Crystal; Space group; System; Method; Remark; Result
HfPdGa; P-6m2; -; HSE06; without LO-TO splitting; ω_max(Γ) 235 cm-1
SrRhAl4Si2; P4/mmm; -; r²SCAN; -; E_form -0.58 eV atom⁻¹
Au6Bi3Te2Se; Cm; -; GGA-PBEsol; -; K_0 82 GPa
Au2PtZn4; R-3m; -; PET-MAD-S 1.6 (machine-learned potential); -; softest optical mode frequency at q = 0 (negative if unstable) 37.39 cm-1
ReFe2Ni; P4/mmm; at 2.5 GPa; r²SCAN; -; "density of states within about 0.2 eV of the Fermi energy 1.188 states/eV per atom; average electron speed at the Fermi level 2.774 10⁵ m/s; spin polarisation of the electronic states near the Fermi level 39.96 %; maximum local spin moment 2.209 μ_B"
Sr2MnO3; Immm; keeping the Sr2CuO3 lattice; GGA-PBEsol; -; net spin moment 0.55 Bohr magnetons per atom
Lu2YAlO6; R-3; -; r²SCAN; -; "density 7.578 g cm⁻³; mean distance to the closest neighbouring atom 2.017 Å; cell length a 5.619 Å; lattice parameter c 13.51 Å; avg. NN distance at the Lu site (6 neighbors) 2.275 Å"
La2OS2; Ibam; -; LDA; -; softest optical mode frequency at q = 0 (negative if unstable) 92.71 cm-1
MgYPdCu; F-43m; -; r²SCAN; -; E_form -0.48 eV atom⁻¹
BaPdSb; P-6m2; -; r²SCAN; -; average distance an electron travels between collisions at 300 K 6.626 nm
MgV2S5O; Cm; -; GGA-PBEsol; doubtful; "mean high-frequency relative permittivity 11.58; zero-frequency electronic refractive index (directional average) 3.404"
Ca3AlN3; P4/mmm; +2% strain applied along the [001] axis; LDA; -; calculated E_gap 0.00 eV
AlAsSiS; P3m1; -; GAM; doubtful: it includes the strain energy of another functional's geometry; E_form -0.15 eV atom⁻¹
MgCuPdAu; Pmmm; -; PET-OMAD-S (machine-learned potential); -; K_0 130 GPa
Mg2Si2P3Sb; C2; -; AM05; -; effective mass of electrons 0.30 m_e
Ca3SeC3; Cmmm; +1.5% strain applied along the [010] axis; r²SCAN; -; "energy relative to the unstrained structure 2.351 meV atom⁻¹; σ (uniaxial, tension positive) 2.364 GPa"